Simulation summary

Crystal; Symmetry; Theory; Result
RbMgTiBr6; C2/c; r2SCAN+U+rVV10; local magnetic moment on Ti 0.89 Bohr magnetons
Zr8NiCu3; P4/mmm; r2SCAN meta-GGA; "real relative permittivity (n² − k²) at 633 nm -1.8; Im(ε) at 633 nm 22"